Q: What does r2SCAN meta-GGA give for a neutral Si vacancy (site 1 of 2) in TiSi3C4 [Amm2] (64-atom cell)?
A: The net spin magnetic moment per cell is 0.000 μ_B and the maximum local spin moment is 0.229 μ_B.

Q: What does MS-PBEl give for Na incorporated on the Mg sublattice (site 1 of 3) in beta-magnesium orthosilicate (1 out of 8)?
A: The net spin magnetic moment per cell is 1 μ_B and the maximum local spin moment is 0.242 μ_B.